First-principles data

Crystal  Theory  Remark  Result
TbHg(100) [Pm-3m]/ZnAl2O4(100) [Fd-3m] junction  r²SCAN+rVV10  this method failed a lab check: work of separation  work of interfacial separation 4.01 J/m2
RbAgO(100) [I4/mmm]/MoS2(0001) [R3m] junction  r²SCAN+rVV10  -  work of interfacial separation 0.17 J/m2; smallest cross-interface atomic separation 3.38 Å; interface dipole -1.58 eV
Ni3B(011) [Pnma]/Ba3SiO5(112) [I4/mcm] junction  r²SCAN+rVV10  this method failed a lab check: work of separation  work of interfacial separation 0.93 J/m2
RbPrSe2(10-14) [R-3m]/BP(110) [F-43m] junction  r²SCAN+rVV10  -  work of interfacial separation 0.73 J/m2; smallest cross-interface atomic separation 2.18 Å; interface dipole -1.94 eV
C(0001) [P6_3/mmc]/GaSb(110) [F-43m] junction  r²SCAN+rVV10  this method failed a lab check: work of separation  work of interfacial separation 0.22 J/m2
P-3m1 HfS2(0001) on P63cm GdInO3(11-20)  r²SCAN+rVV10  -  work of interfacial separation 0.36 J/m2; smallest cross-interface atomic separation 2.74 Å; interface dipole -0.39 eV
Ti2AlC(0001) [P6_3/mmc]/AgAuF4(110) [I4/mcm] junction  r²SCAN+rVV10  this method failed a lab check: work of separation  work of interfacial separation 7.15 J/m2
TaSi2(0001) [P6_422]/SrNbO3(010) [Pnma] junction  r²SCAN+rVV10  -  work of interfacial separation 2.73 J/m2; smallest cross-interface atomic separation 2.15 Å; contact potential 2.23 eV
Pnma LaFeO3(110) on P63mc BeO(0001)A  r²SCAN+rVV10  -  work of interfacial separation 2.31 J/m2; smallest cross-interface atomic separation 1.51 Å; interface dipole 0.62 eV
MgTe2(110) [Pa-3]/AlInP2(100) [P-4m2] [zincblende (110)] junction  r²SCAN+rVV10  -  work of interfacial separation 0.68 J/m2; smallest cross-interface atomic separation 2.66 Å; interface dipole -0.40 eV
In(101) on ThO2(111) (fluorite structure)  r²SCAN+rVV10  this method failed a lab check: a work of adhesion's change between two substrates  work of separation (WoS) 0.56 J/m2; interfacial work of adhesion (bounded above by 2γ of the metal) 0.56 J/m2; contact angle θ 85 degrees
Mo3Ga(110) [Pm-3n]/BaSnO3(110) [Pm-3m] junction  r²SCAN+rVV10  this method failed a lab check: work of separation  work of interfacial separation 3.13 J/m2
Rb2PtC2(10-10) [P-3m1]/SrTiO3(110) [Pm-3m] junction  r²SCAN+rVV10  -  work of interfacial separation 0.51 J/m2; smallest cross-interface atomic separation 2.68 Å; interface dipole -1.93 eV
P-3m1 MgBr2(0001) on Fm-3m CaO(100)  r²SCAN+rVV10  -  work of interfacial separation 0.27 J/m2; smallest cross-interface atomic separation 3.26 Å; interface dipole -0.25 eV
Pd7Se4(100) [P2_12_12]/LaNi2(100) [Fd-3m] junction  r²SCAN+rVV10  -  work of interfacial separation 3.51 J/m2; smallest cross-interface atomic separation 2.40 Å; contact potential 2.45 eV
TaB(010) [Cmcm]/SrZrO3(001) [Pnma] junction  r²SCAN+rVV10  this method failed a lab check: work of separation  work of interfacial separation 2.91 J/m2
Pt3Sn(111) on Ta2O5(100) (B-type pentoxide structure)  r²SCAN+rVV10  this method failed a lab check: a work of adhesion's change between two substrates  work of separation (WoS) 1.00 J/m2; interfacial work of adhesion (bounded above by 2γ of the metal) 1.00 J/m2; contact angle θ 114 degrees
Ba2OTe(001) [P4/nmm]/Ga2AsP(001) [P-4m2] [zincblende (100)] junction  r²SCAN+rVV10  -  work of interfacial separation 0.53 J/m2; smallest cross-interface atomic separation 2.66 Å; interface dipole -1.39 eV
Cd(0001) [P6_3/mmc]/Bi(0001) [R-3m] junction  r²SCAN+rVV10  -  work of interfacial separation 0.59 J/m2; smallest cross-interface atomic separation 3.09 Å; contact potential -0.28 eV
FeRh(111) [Pm-3m]/ZrB2(0001) [P6/mmm] junction  r²SCAN+rVV10  -  work of interfacial separation 4.82 J/m2; smallest cross-interface atomic separation 1.98 Å; contact potential -1.46 eV
YNbO4(22-1) [C2/c]/YOF(0001) [R-3m] junction  r²SCAN+rVV10  -  work of interfacial separation 1.88 J/m2; smallest cross-interface atomic separation 2.26 Å; interface dipole 0.54 eV
Sn(100) on a rock salt-structured HfN(001) substrate  r²SCAN+rVV10  -  work of separation (WoS) 1.91 J/m2; interfacial work of adhesion (bounded above by 2γ of the metal) 1.19 J/m2; contact angle θ 0 degrees; interlayer distance at the interface 2.64 Å
Ni3Se2(10-11) [R32]/HfN(100) [Fm-3m] junction  r²SCAN+rVV10  -  work of interfacial separation 1.99 J/m2; smallest cross-interface atomic separation 1.90 Å; contact potential 2.49 eV
PrH2(110) [Fm-3m]/Ti8Se3(001) [C2/m] junction  r²SCAN+rVV10  -  work of interfacial separation 1.57 J/m2; smallest cross-interface atomic separation 1.91 Å; contact potential -1.83 eV